Computed values

compound; symmetry; theory; computed smallest direct gap [eV]
gold(I) chloride; P6₃mc; DFT (r2SCAN); 0.360
Na₃LiNb₄O₁₂; C2; DFT-PBEsol; 3.879